DFT results

Calculations on RuAgNaBr6 [P-31c] with r2SCAN+rVV10 yield a ΔEf of -0.66 eV atom⁻¹. With r2SCAN, we obtain for SnAu7Ba2 [P-4m2] a N(EF) of 0.39 per eV per atom. Calculations on AcRbSiS4 [P21/m] with r2SCAN+rVV10 yield a 3p orbital population per S atom (occupied states) of 4.7 and an occupied S 3p band center relative to the valence band maximum of -1.74 eV. With r2SCAN, we obtain for Ga3Ru4Sc [Pmmm] a shear modulus of elasticity of 93.1 GPa, a modulus of elasticity of 242 GPa, a Poisson's ratio of 0.30, a mass per unit volume of 9.66 g cm⁻³, a hydrostatic bulk modulus of 198 GPa and a universal anisotropy index A^U of 0.07.